Calculated properties

Formula  Space group  System  Functional  Remark  Result
Fe7Co  C2/m  (112) slab, Fe7Co-terminated, with Fe7Co beneath  r2SCAN meta-GGA  -  vacuum work function 4.90 eV
ZnGexSi1−xP2 (x = 0.625)  I-42d  random-alloy phase  r2SCAN meta-GGA  -  enthalpy of mixing 1.2 meV atom⁻¹; alloy interaction parameter 0.020 eV per shared site; density ρ 3.90 g/cc; deviation from Vegard's law, (V − V_Vegard)/V_Vegard 0.0 %
Ca5Bi3O12  P-62m  -  r2SCAN meta-GGA  -  calculated bandgap energy 0.00 eV
Y2O2.812Se0.188  Ia-3  random-alloy phase  r2SCAN meta-GGA  -  enthalpy of mixing 91.4 meV atom⁻¹; alloy interaction parameter 2.599 eV per shared site; density ρ 5.05 g/cc; deviation from Vegard's law, (V − V_Vegard)/V_Vegard -0.1 %
zinc silicate (Zn2SiO4)  I-42m  (301) slab, terminated by O (out of ZnO), with a half-occupied layer of O, Zn (out of ZnO) and Si beneath  r2SCAN meta-GGA  -  surface energy σ 0.97 J/m^2
dysprosium oxide (Dy2O3)  Ia-3  S-on-O substitution (S(O))  DD-RSH-CAM  further charges may be stable; 4f levels left out  ε(-1/-2) − E_v 6.66 eV; E_c − ε(-1/-2) 0.25 eV
Fr3Lu(PO4)2  P-3m1  Cl-on-O substitution (Cl(O)), Wyckoff position 2d (1/3, 2/3, 0.87), most favorable growth conditions for the defect  r2SCAN with HSE06 band edges  -  formation energy in the +1 charge state with the Fermi level at the valence band maximum -1.18 eV; formation energy in the 0 charge state with the Fermi level at the valence band maximum 2.54 eV; formation energy in the -1 charge state with the Fermi level at the valence band maximum 6.43 eV
cubic scandium oxide  Ia-3  oxygen–scandium divacancy (v(O)–v(Sc))  r2SCAN meta-GGA  -  E_b (positive = bound) for (v(O)–v(Sc)) (q = -1) from v(O) (q = +2) + v(Sc) (q = -3) 2.54 eV; E_b (positive = bound) for (v(O)–v(Sc)) (q = -2) from v(O) (q = +1) + v(Sc) (q = -3) 1.36 eV; E_b (positive = bound) for (v(O)–v(Sc)) (q = -3) from v(O) (q = 0) + v(Sc) (q = -3) 0.22 eV